First-principles data

A knocked-on silicon atom in cubic Si (elemental silicon) (#227) (PKA bonded to 4 Si, 144-atom supercell, T = 0 K, recoil about 3° off [311] and 32° from the direction to a bonded neighbor, impact parameter 1.2 Å with the Si atom 2.0 Å ahead) was studied in r2SCAN molecular dynamics (remark: not checked against measurements; an atom ends near the limit at which its site counts as vacant; the damage lies in a narrow window, as a stronger kick left none; may be too low, as the damage wasn't relaxed), where its threshold displacement energy (for a Frenkel pair, not necessarily of the struck atom) equals 23.7 eV.
A knocked-on nitrogen atom in hexagonal AlN (aluminium nitride) (#186) (wurtzite, PKA bonded to 4 Al, 192-atom supercell at 0 K, recoil direction [-0.79 -0.21 1 -0.34], 40° from the direction to a bonded neighbor, impact parameter 1.2 Å with the Al atom 1.5 Å ahead) was studied in r2SCAN molecular dynamics (remark: not checked against measurements), where its threshold displacement energy (for any lasting damage) equals 28.4 eV and its threshold displacement energy (for a Frenkel pair, not necessarily of the struck atom) equals 28.4 eV.